| Formula | System | Functional | Remark | Shortest Hf–O bond length [Å] | Length of the longest hafnium–oxygen bond [Å] | Surface–adsorbate Hf–F bond length [Å] |
|---|---|---|---|---|---|---|
| hydroxylated monoclinic HfO2(-111), with 2.3 terminal OH and 2.3 bridging OH per nm² | surface Hf atom (bonded to 6 O, and to F of the adsorbate; 1.6 Å below the adsorbate-free surface's top heavy atom) beside intact adsorbed CF2, coverage 0.76 per nm² | r2SCAN+rVV10 | at best metastable, as a reacted form is lower; a bond of the surface opens | 2.00 | 2.26 | 2.61 |